LDA predicts that F6 In1 Zn1(112̄0) surface (space group R3̄, no. 148) (t_film = 13.2 Å) has a density of states within about 0.2 eV of the Fermi level of 1.071 states/eV per atom.
PBEsol predicts that Ge1 Si2 Ti6(101̄0) surface (space group P6̄2m, no. 189) (t_film = 17.8 Å) has a density of states within about 0.2 eV of the Fermi level of 0.867 states/eV per atom.
r²SCAN+SOC gives Al3 Au4(110) surface (space group I4/mmm, no. 139) (t_film = 12.2 Å) (remark: doubtful) a density of states within about 0.2 eV of the Fermi level of 0.296 states/eV per atom.
r2SCAN predicts that Cu1 Ru1 Zn2 (space group Fm3̄m, no. 225) has a density of states within about 0.2 eV of the Fermi level of 0.286 states/eV per atom and a mean Fermi velocity of 6.388 10⁵ m/s.
HISS predicts that Bi1 Ga2 In6 (space group C2/m, no. 12) (remark: doubtful) has a density of states within about 0.2 eV of the Fermi level of 0.375 states/eV per atom.
LDA gives the (10-10) surface of IrPd2Te6 (space group P-31m) (18.5 Å film) a density of states within about 0.2 eV of the Fermi level of 0.514 states/eV per atom.
BEEF-vdW predicts that Li1 Te2 Ti1(101̄0) surface (space group P3̄m1, no. 164) (t_film = 10.1 Å) has a density of states within about 0.2 eV of the Fermi level of 0.419 states/eV per atom, a spin polarisation near the Fermi level of 84.24 % and a largest spin moment on one atom of 1.152 μB.
HSE06 gives a (10-10) film of Y6MnSn2 (about 14 Å thick (on the ordered crystal's own axes)) a density of states within about 0.2 eV of the Fermi level of 0.409 states/eV per atom and a largest spin moment on one atom of 4.053 μB.
BEEF-vdW predicts that Ag2 In5 Sr1(100) surface (space group Immm, no. 71) (t_film = 11.0 Å) has a density of states within about 0.2 eV of the Fermi level of 0.503 states/eV per atom.
HSE06 predicts that Ag1 Hf1 Zr1(100) surface (space group I4mm, no. 107) (t_film = 4.8 Å) has a density of states within about 0.2 eV of the Fermi level of 0.735 states/eV per atom.
r²SCAN-L predicts that rock-salt YSb (space group Fm3̄m, no. 225) has a density of states within about 0.2 eV of the Fermi level of 0.117 states/eV per atom.
PBEsol gives a (110) film of Mg1 Zn2 Zr1 (t ≈ 9 Å, outermost Mg atoms replaced with Li) a density of states within about 0.2 eV of the Fermi level of 0.643 states/eV per atom.
HSE06 predicts that Ag1 Ga2 Sc2 (space group C2/m, no. 12) has a density of states within about 0.2 eV of the Fermi level of 0.386 states/eV per atom.
r²SCAN+SOC gives the (101) surface of Hf5MoRu4 (space group P4/mmm) (6.3 Å film) a density of states within about 0.2 eV of the Fermi level of 0.622 states/eV per atom.
HSE06 predicts that Co1 Sb2 Sm1 (space group P4/nmm, no. 129) has a density of states within about 0.2 eV of the Fermi level of 0.418 states/eV per atom, a spin polarisation near the Fermi level of 57.49 % and a largest spin moment on one atom of 5.747 μB.
HSE06 gives In3 Pt2 Sr1(110) surface (space group Cmcm, no. 63) (t_film = 20.2 Å) (remark: doubtful) a density of states within about 0.2 eV of the Fermi level of 0.306 states/eV per atom.